{"formula": "CaMgF4", "sg": "C2/c, #15", "case": "neutral Ca vacancy, 24-atom supercell", "xc": "WC", "cell spin magnetic moment [Bohr magnetons]": 2, "largest local spin magnetic moment μ_spin [Bohr magnetons]": 0.478}
{"formula": "Rb2NaTlF6", "sg": "Fm-3m", "case": "neutral Tl vacancy, 40-atom cell", "xc": "WC", "remark": "doubtful: the cell's symmetry or starting geometry may have kept it from a lower structure", "cell spin magnetic moment [Bohr magnetons]": 3, "largest local spin magnetic moment μ_spin [Bohr magnetons]": 0.310}
{"formula": "ordered Mg0.5Hg0.5Se", "sg": "P21/m, #11", "case": "neutral H in an interstitial position, 32-atom host supercell, chemical potentials taken from the elemental phases", "xc": "DFT (r2SCAN)", "E_form [eV]": 1.56}
{"formula": "VOBr2", "sg": "Immm", "xc": "TM", "largest local spin magnetic moment μ_spin [Bohr magnetons]": 1.032}
{"formula": "zirconium germanate", "sg": "P4/nbm, #125", "xc": "rigid-ion Morse (force field)", "remark": "doubtful: the cell and its end members may not have kept one structure", "formation energy referenced to the Pbcn phases of GeO2 and ZrO2 [meV per atom]": 79.17}
{"formula": "ordered Sr0.75Ca0.25FeO3", "sg": "Amm2, #38", "case": "neutral Sr vacancy (site 1 of 3), 40-atom supercell", "xc": "DFT (PBEsol)", "remark": "doubtful", "cell spin magnetic moment [Bohr magnetons]": 26.13}
{"formula": "Ta5VMo4", "sg": "P4/mmm", "case": "(110) surface, 6.8 Å film", "xc": "WC", "E_vac − EF [eV]": 4.50}
{"formula": "GaAl6As6Sb", "sg": "R3m, #160", "case": "neutral Sb-on-As antisite (site 1 of 6), 42-atom host supercell, chemical potentials taken from the elemental phases", "xc": "hybrid DFT (HSE06)", "remark": "doubtful: it includes the strain energy of another functional's geometry", "E_form [eV]": 0.64}
{"formula": "niobium oxide arsenate", "sg": "P4/n, #85", "xc": "DFT (r2SCAN)", "lattice parameter along the a axis [Å]": 6.570, "c [Å]": 4.082}
{"formula": "YIrGa", "sg": "Pnma", "case": "(001) surface, 3.8 Å film", "xc": "HSE03", "calculated bandgap [eV]": 0.00}
{"formula": "Tl3In2I5", "sg": "C2/m, #12", "case": "Zn-for-In substitution, on 1 of 6 sublattice sites", "xc": "DFT (r2SCAN)", "⟨dNN⟩ (dopant site, 6-fold coordination) [Å]": 3.206, "relative variation of the volume per atom [%]": -2.371}
{"formula": "Ba2CuO2F2", "sg": "I4/mmm, #139", "case": "neutral O self-interstitial, 35-atom supercell", "xc": "DFT (r2SCAN)", "density of states N(E) averaged over approximately EF ± 0.4 eV [states/eV per atom]": 0.153}